Calculated properties

the (100) SrAu2P surface (space group I-4m2) (d_slab = 4.3 Å) was studied in HSE06, where its work function Φ equals 3.4 eV.